Simulation summary

Q: What does r²SCAN+rVV10 give for C14H12N2O10Zn (P2_1/c, no. 14)?
A: The theoretical band gap is 3.0 eV.

Task: estimate the hybrid DFT (HSE06) result for CsFeRuAs2 (I-4m2, no. 119).
Answer: theoretical band gap 0.0 eV